At the hybrid DFT (HSE06) level, RbVOBr4 (C2) shows a calculated energy gap of 1.95 eV. At the r²SCAN+rVV10 level, Cs₃Ca₂US₆ (C2/m, #12) shows a calculated energy gap of 1.49 eV. According to DFT (r2SCAN), GaPuF6 (R-3m) has a calculated energy gap of 0.84 eV. At the hybrid DFT (HSE06) level, K₂CaZn₂O₄ (C2/m, #12) shows a calculated energy gap of 3.51 eV.